Computed values

Task: estimate the rev-vdW-DF2 result for D022-Ga3Ti.
Answer: theoretical band gap 0.0 eV
Experiment gives it a band gap of 0 eV (tetragonal, a metal, no gap).

Task: estimate the DFT-HSE06 result for GeI2Sr4Te (P2/m).
Answer: theoretical band gap 0.7 eV

Task: estimate the MS-B86bl result for CoPtRuW (Pmmm).
Answer: theoretical band gap 0.0 eV

Task: estimate the DFT-PBEsol result for FeMn2Sn (P4/mmm).
Answer: theoretical band gap 0.0 eV

Task: estimate the r2SCAN50 result for Cd2ZnO3 (Cc) (at 5 GPa).
Answer: theoretical band gap 4.4 eV

Q: What does DFT (LDA) give for AgCuGa2 (I4/mmm)?
A: The theoretical band gap is 0.0 eV.

Task: estimate the DFT-HSE06 result for Rb2S4SnSr (I-42m) (fixed K2SrSnS4 cell).
Answer: theoretical band gap 3.5 eV

Task: estimate the DFT-PBEsol result for NbRuCu (P63/mmc).
Answer: theoretical band gap 0.0 eV